Computed values

compound & symmetry & theory & result \\
\hline
Ag3InF6 & P42/mcm & r²SCAN+rVV10 & E_f -1.80 eV/atom \\
cubic Ta3Ir4Al2Sb3 (tantalum iridium aluminum antimonide) & P-43m, No. 215 & r²SCAN+rVV10 & bulk modulus B_0 194 GPa \\